DFT results

| Compound | Symmetry | Functional | Density [g/cc] | avg. NN distance r_NN [Å] | a-axis length [Å] | Length of lattice vector b [Å] | Cell length c [Å] | Angle β between the conventional lattice vectors a and c [°] | experiment |
|---|---|---|---|---|---|---|---|---|---|
| Pd3Si | C2/m, No. 12 | DFT-PBEsol | 10.25 | 2.396 | 7.635 | 7.620 | 5.385 | 134.1 | Pd3Si (cementite (D011), Pnma): density 10.12 g/cm³ (calculated from X-ray cell) |